With r2SCAN+rVV10, we obtain for Ge<sub>2</sub>BiSbSe<sub>5</sub> in R3m (remark: without LO-TO splitting) a highest optical phonon frequency at Γ of 218 1/cm.
Calculations on Zn<sub>3</sub>VNb<sub>2</sub>Ti<sub>6</sub> in Cmmm with DFT-HSE06 yield a density of states within about 0.4 eV of the Fermi energy of 0.948 states/eV per atom.
With PBE0, we obtain for ZrY<sub>2</sub>MgN<sub>4</sub> in I-42m a calculated band gap of 3.71 eV.
With DFT-r2SCAN, we obtain for SnCuY in P6<sub>3</sub>mc an E<sub>form</sub> of -0.69 eV atom⁻¹.
Calculations on Ti2TaW3 in Cmmm with DFT-HSE06 yield a density of states within about 0.2 eV of the Fermi energy of 0.995 states/eV per atom, a G<sub>Hill</sub> of 65.36 GPa, a Hill Young's modulus E<sub>H</sub> of 178.7 GPa, a ν<sub>VRH</sub> of 0.367, an aggregate compressional wave velocity V<sub>P</sub> of 4.684 km s⁻¹ and a polycrystalline transverse sound velocity of 2.146 km s⁻¹.
Calculations on Au2B2STe2Se in C2 with DFT-r2SCAN yield a CBM effective mass of 0.24 m_0.
With mBJ, we obtain for WPtBaO<sub>6</sub> in P312 a m<sub>h</sub>* (harmonic average over directions) of 1.825 m_0.
With HSE06+D3(BJ), we obtain for Ga<sub>5</sub>In<sub>3</sub>Se<sub>5</sub>S<sub>3</sub> in P3m1 (under an applied pressure of 2 GPa) (remark: without LO-TO splitting) a highest optical phonon frequency at Γ of 341 1/cm.
Calculations on Cu<sub>4</sub>CdCaO<sub>6</sub> in Pmm2 with MACE-MPA-0 (machine-learned potential) yield a volume per atom of 12.7 Å^3/atom.
Calculations on Al<sub>2</sub>BSb<sub>3</sub> in I-4m2 with TM yield a volume per atom of 25.0 Å^3/atom.
Calculations on Zn<sub>3</sub>CdSe<sub>4</sub> in R3m ((11-20) biaxial strain, ε = -1.2%) with DFT-r2SCAN yield a volume per atom of 23.8 Å^3/atom.
Calculations on Al<sub>2</sub>AsPSe<sub>6</sub>Te<sub>2</sub> in P1 with DFT-PBEsol (remark: doubtful) yield a static relative permittivity of 24.4.